Calculated properties

| Formula | Space group | Functional | Remark | Enthalpy of mixing ΔH_mix from the Pm end members Sn2Pt2S3Se5 and Sn2W2S3Se5 [meV per atom] |
|---|---|---|---|---|
| WPtSn2S3Se5 | Pm, monoclinic | optPBE-vdW | doubtful: the cell and its end members may not have kept one structure | 48.97 |